Calculated properties

When AlAgRuMo5 in Pmm2, No. 25 is calculated with r2SCAN (remark: doubtful: the average over energy may be far from the value at the Fermi level itself, and can even change the other way), the D(E) averaged from about 0.4 eV below to about 0.4 eV above EF is 0.586 states/eV per atom.
We ran SOGGA on CuPtBa in P-6m2, No. 187 and found that its D(E) averaged from about 0.4 eV below to about 0.4 eV above EF is 0.439 states/eV per atom.
When the point defect La_{Ti} (14-fold site) in titanium in P6/mmm, No. 191 (2.78% La doping) is calculated with r2SCAN, the cell length a is 4.599 Å, the cell length c is 2.850 Å, the avg. dopant–NN distance (14 neighbors) is 3.074 Å and the per-atom volume change ΔV/V0 is 2.314 %.
We ran HSE06 on the neutral point defect P_{As} in Sr2Cs2PAs in P4mm, No. 99 (24 atoms/cell) and found that its theoretical maximum gap around the Fermi energy is 1.739 eV and its theoretical E_gap (HOMO-LUMO) is 1.739 eV.
When the point defect Mo_{Fe} (15-fold site) in Fe5Si3 in P6_3/mcm, No. 193 (1-in-20 replacement) is calculated with r2SCAN (remark: doubtful: the cells may differ in a second way, such as a distortion that only some of them made, so their differences needn't come from the stated change), the cell length c is 4.665 Å, the avg. dopant–NN distance (15 neighbors) is 2.754 Å and the per-atom volume change ΔV/V0 is 1.924 %.
We ran PBEsol on a slab cut parallel to the (001) plane of Ni2Mo (~11 Å thick, outermost Ni replaced by Pt) and found that its ⟨dNN⟩ is 2.548 Å, its thickness between the outermost atoms is 9.335 Å and its first-neighbor distance from a substitutional site to the film's host atoms is 2.724 Å.
When Sn3FeCa in I4mm, No. 107 is calculated with PBEsol, the lowest zone-center optical phonon frequency (negative if imaginary) is 57.70 cm⁻¹.
We ran r2SCAN on a (11-20) film of MgZnIn (about 9 Å thick, with Tl for the outermost In) and found that its theoretical VBM–CBM gap is 0.0 eV.
We ran r2SCAN+D3(BJ) on the Pt2IrY3Mg3(10-10) surface in P-62m, No. 189 (6.3 Å slab) and found that its workfunction is 3.3 eV.
We ran SevenNet-l3i5 (machine-learned potential) on a neutral Se-on-Ni antisite in RhNi3Se8 in P-3m1 (36-atom cell, from the pure elements) (remark: doubtful: it includes the strain energy of another functional's geometry) and found that its defect formation enthalpy ΔHf is 1.4 eV.
When the (11-20) surface of Zr3NbN4 in R-3m (8.0 Å film) is calculated with r2SCAN, the surface formation energy is 2.7 J/m².
When the ZrAl2PbO6(10-10) surface in P-3m1, No. 164 (6.0 Å slab) is calculated with HSEsol, the theoretical Eg^dir is 3.498 eV.
When the Ta2BP(11-20) surface in P6_3/mmc, No. 194 (6.6 Å slab) is calculated with HSE06, the D(E) averaged from about 0.2 eV below to about 0.2 eV above EF is 0.371 states/eV per atom.
We ran HSE12s on the Zn4Au5Ge(101) surface in P4/mmm, No. 123 (6.3 Å slab) and found that its D(E) averaged from about 0.2 eV below to about 0.2 eV above EF is 0.329 states/eV per atom.
When the TiLaSb2(100) surface in P4/nmm, No. 129 (12.7 Å slab) is calculated with PET-MAD-S 1.6 (machine-learned potential), the surface formation energy is 1.0 J/m².
We ran r2SCAN+SOC on the neutral point defect Vac_{La} in ZnLaSi in P6_3/mmc, No. 194 (pure-element reservoirs, 24-atom supercell) and found that its defect formation enthalpy ΔHf is 4.2 eV.